First-principles data

Within r²SCAN+U, Rb₄CaMn₃F₁₂ (space group Im-3m) is found to have a quadrupole asymmetry parameter for manganese of 0.00, a Mn quadrupolar coupling constant CQ (absolute value) of 14.9 MHz and a highest Mn NQR frequency of 4.47 MHz.
Within DFT (r2SCAN), AgZn₂MnS₄ (space group I-42m) is found to have a S 3p orbital occupancy per atom of 5.1 and an occupied S 3p band center relative to the Fermi level of -3.09 eV.
Within DFT (r2SCAN), PtAuSb4 (space group P21/c) is found to have a platinum 5d density of states at the Fermi energy per eV per platinum atom of 0.29, a gold 5d density of states at the Fermi energy per eV per gold atom of 0.20, an antimony 5s density of states at the Fermi energy per eV per antimony atom of 0.082 and an antimony 5p density of states at the Fermi energy per eV per antimony atom of 0.39.
Within DFT (r2SCAN), Rh₂NiSn (space group I4/mmm) is found to have a magnetic moment of 0.4 μB/atom. Experiment gives Rh2NiSn (L2_1 Heusler, Fm-3m) a saturation moment per atom of 0.15 μB (4.2 K, in 66 kOe field).
Within DFT (r2SCAN), Y6In2N (space group Fm-3m) is found to have a net magnetization of 0.034 T and a P(EF) of -15 %.
CuPdRh2O6 (space group Cmmm) was studied in r²SCAN+U, where its net magnetization equals 0.28 T and its P(EF) equals -50 %.
CuPd₃O₈ (space group C2/m) was studied in r²SCAN+rVV10, where its convex hull distance ΔE_hull equals 122 meV atom⁻¹, its E_coh equals 3.76 eV/atom and its volumetric mass density equals 6.37 g cm⁻³.
Within DFT (r2SCAN), LiAlCr₄S₈ (space group F-43m) is found to have a convex hull distance ΔE_hull of 0.0 meV atom⁻¹, an E_coh of 4.24 eV/atom and a volumetric mass density of 3.30 g cm⁻³.